At the r²SCAN+rVV10 level, the reaction CaCl2(py)* + 2 H* (on O) → Ca vacancy holding 2 H + CaCl2(py)(g) (py = pyridine) at a top Ca atom (originally bonded to 5 O) on clean CaO(100) slab (lateral cell area of 1.37 nm²) (remark: not checked against measurements; a state may be metastable) shows a desorption energy of the etch product of 4.22 eV.